Computed values

HSE06-D3(BJ) on r2SCAN+rVV10 geometries gives an antiparallel bilayer of Bi2SeTe2 midway between AbCaB CbAcB and AbCaB AcBaC stacking (stacking written from the bottom layer up, anion sites capitalized) (remark: not checked against measurements; sensitive to the layer spacing, which this method didn't relax) an energy relative to AbCaB CbAcB stacking of 44.44 meV per unit cell.
RPBE//rev-vdW-DF2 gives Pt(CH2)(CH3)(cod) adsorbed on Pt(111) (cod: 1,5-cyclooctadiene) (remark: the same calculation in rev-vdW-DF2 missed its lab check; an adsorbate's ring lies on the surface, and has nearly left its metal) an energy of formation from Pt(s), CH4(g) and H2(g) of 12.04 eV.
rev-vdW-DF2 predicts that the reaction Ru(dmbd)(CO)3* → Ru(CH3C(CH)C(CH2)CH3)(CO)3* + H* on Al/Ru-terminated RuAl(110) (dmbd: 2,3-dimethylbutadiene) has a dTS(C-H), breaking bond of 1.56 Å, a ν‡ (magnitude of the imaginary frequency, fixed slab) of 822 cm⁻¹, a net Bader charge of the adsorbate at the transition state of -2.11 e and a ΔZPE‡ (forward) of -0.13 eV.
PBEsol on r2SCAN+rVV10 geometries gives a free-standing (111) slab of monoclinic (P21/c) Hf0.5Zr0.5O2 with 6 cation layers (Hf and Zr in alternate planes, bare, doped with 1 La for Hf and 1 interstitial H per 49 Å² cell, dopants in the outermost cation layer) (remark: not checked against measurements) a solution energy relative to hexagonal La2O3, H2O and monoclinic HfO2 of -1.755 eV per La and a change in the vacuum level difference across the slab relative to the undoped slab (surface closer to the dopants minus surface farther away) of -0.96 eV.
r2SCAN+rVV10 predicts that the reaction Al-O + H2S → Al-SH + H-O of one molecule with one Al-O bond in LaAlO3 (amorphous) (at one 1.73 Å bond picked for a low transition state, with the attacked Al bonded to 4 O, and the leaving O to 2 Al and 1 La at angles of 114° and 138° to the bond, with the molecule beside it, before it reacts) (remark: a learned potential made the glass; other bonds change too) has an Al–O distance for the scissile bond (attacked to departing atom) of 1.78 Å, an Al···S separation of the attacked centre and the guest molecule's S of 2.70 Å, a distance between the S of the molecule and the transferred H of 1.35 Å and an interatomic distance between the departing O and the migrating H of 2.58 Å.
r2SCAN ΔSCF on r2SCAN+rVV10 geometries gives an O atom (in C11H20O2; bonded to C, and to Si of the surface; accepting an H bond from O) of reacted 2,2,6,6-tetramethyl-3,5-heptanedione (enol) (turned into C12H23O2 (with CH3 from the slab, on Si)) on amorphous SiO2 terminated with 2.1 OSiMe3 and 2.1 OH per nm² (adsorbate coverage of 0.69 per nm²) (remark: not checked against measurements; one small patch, and a learned potential made the glass; the surface is metastable, as it has a lower form; other products may be lower) a core-level O 1s binding-energy shift (relative to O bonded to C in gaseous Hthd) of -0.45 eV, an initial-state part of the O 1s shift (relative to O bonded to C in gaseous Hthd) of 0.04 eV and a final-state (screening) part of the O 1s shift (relative to O bonded to C in gaseous Hthd) of -0.49 eV.
HSE gives a Li–Li defect pair (Li_Ga–Li_Ga) in β-gallium sesquioxide (charge -1, spin 1/2, on the Ga site with 4 O at a mean 1.84 Å and the Ga site with 4 O at a mean 1.84 Å, about C2 symmetry, nucleus: O with 2 Ga at 1.84 to 1.94 Å and 1 Li at 1.91 Å, with the most spin, mean of 2 alike) a ¹⁷O principal hyperfine coupling constant (smallest in magnitude) of -10.4 MHz, an oxygen-17 hyperfine interaction tensor eigenvalue with the middle absolute value of -11.7 MHz, a ¹⁷O principal hyperfine coupling constant (largest in magnitude) of -250 MHz and a core correction A1c to the ¹⁷O Fermi-contact hyperfine coupling of 67.9 MHz.
r²SCAN predicts that a Ga atom (bonded to 4 O; 3.58 Å from the defect) at interstitial H (charge -1; as a hydroxyl; nearest metals Ga at 2.5 Å, Zn at 2.6 Å, Zn at 2.7 Å, Zn at 2.8 Å and Ga at 2.8 Å) in non-crystalline Ga-Zn oxide of metal composition Ga:Zn = 1:2 (remark: such values missed their lab check; a learned potential made the glass; metals trap two of the electrons, and in HSE06 such forms are almost never as stable as charge +1) has a ⁷¹Ga QCC (C_Q) of 13.0 MHz and a ηQ of 0.48.